Within DFT (r2SCAN), Mg1 P2 in Pna2₁ is found to have a mass density of 2.07 g/cm³, a formation energy ΔE_cp relative to the most competing phases of 63 meV atom⁻¹ and a crystal binding energy relative to isolated atoms of 3.31 eV/atom.
Within hybrid DFT (HSE06), Ge1 O6 V2 in P4₂/mnm is found to have a cell volume per atom of 9.5 A^3/atom.
La1 Se3 Y1 in Pnma was studied in DFT (r2SCAN), where its modulus of rigidity equals 32 GPa and its tensile modulus equals 82 GPa.
Au3Al in Pm-3m was studied in DFT (r2SCAN), where its cell volume per atom equals 16.8 A^3/atom.
bcc Nb (treated as non-magnetic) was studied in DFT (r2SCAN), where its bulk modulus K equals 176 GPa. In the lab, Nb (bcc, Im-3m) shows a bulk modulus of 169 GPa.
The (11-1) surface of Ta11WSi24 in C2 was studied in DFT (r2SCAN), where its surface energy γ equals 2.13 J/m².
Within r2SCAN+rVV10, Ba3 Cl1 Te2 in I4/mmm is found to have a mass density of 4.90 g/cm³, a formation energy ΔE_cp relative to the most competing phases of 54 meV atom⁻¹, a crystal binding energy relative to isolated atoms of 4.28 eV/atom and an electronic DOS g(E_F) of 0.39 per eV per atom.
β-InSe was studied in r2SCAN+rVV10, where its mass density equals 5.44 g/cm³, its formation energy ΔE_cp relative to the most competing phases equals -41 meV atom⁻¹ and its crystal binding energy relative to isolated atoms equals 3.33 eV/atom. Experimentally, it has a density of 5.55 g/cm³ (hexagonal).
Within hybrid DFT (HSE06), Y2ZnSe in Cmcm is found to have a calculated bandgap of 0.00 eV.
Within a hydrogen-like model (on r2SCAN+rVV10's band mass), a Na-for-Zn substitution in Cd1 Se3 Zn2 in Cc (remark: a hydrogen-like estimate) is found to have an acceptor level position above E_v of 0.08 eV and a depth of the deepest CTL from the closest band edge of 0.08 eV.
Fe1 La4 Ni3 O12 in P-1 was studied in DFT (r2SCAN), where its mass density equals 7.10 g/cm³, its formation energy ΔE_cp relative to the most competing phases equals -1 meV atom⁻¹, its crystal binding energy relative to isolated atoms equals 5.99 eV/atom and its electronic DOS g(E_F) equals 0.11 per eV per atom.
Bi1 S1 Sb1 Te2 in R3m was studied in r2SCAN with spin-orbit coupling, where its VB-edge spin splitting Δ_v from r2SCAN equals 65 meV, its r2SCAN spin splitting at the conduction band minimum equals 107 meV and its ΔE_valley (VBM, r2SCAN) equals 65 meV.
Within a search for surface states (r2SCAN), Al1 As1 Ga1 P1 in I2₁2₁2₁ (remark: may differ on a face or cut of like energy) is found to have a calculated in-gap extent of unoccupied surface states below the bulk CBM of 0.45 eV, a calculated extension of filled surface states into the gap from the valence band edge of 0.00 eV and a calculated portion of the bandgap spanned by surface states of 0.45 eV.
Within r2SCAN+rVV10, the 1T-VS₂(0001) surface is found to have a work function Φ of 5.76 eV.
The (211) surface of La3MgO in Pm-3m was studied in r2SCAN+rVV10, where its surface energy γ equals 1.13 J/m².
Within DFT (r2SCAN), K2 O4 W1 in C2/m is found to have a mass density of 4.24 g/cm³, a formation energy ΔE_cp relative to the most competing phases of -105 meV atom⁻¹ and a crystal binding energy relative to isolated atoms of 5.38 eV/atom. Experimentally, it has a density of 4.208 g/cm³ (monoclinic).